Calculated properties

HSE06 run on adsorbed Ti atom on free-standing monolayer 2H-WSe2 under 2% biaxial compressive strain (remark: the same atoms are lower as another defect; such sites, shapes and spins missed their lab check) finished: vertical distance of Ti above the outermost atomic plane, charge +1 = 1.81 Å, q_Bader(Ti), charge state +1 = 0.98 e, net magnetic moment from spin at q = 0 = 4 μB, Ti–Se bond length to the nearest neighbor (q = 0) = 2.67 Å, vertical distance of Ti above the outermost atomic plane, charge 0 = 1.91 Å, q_Bader(Ti), charge state 0 = 0.69 e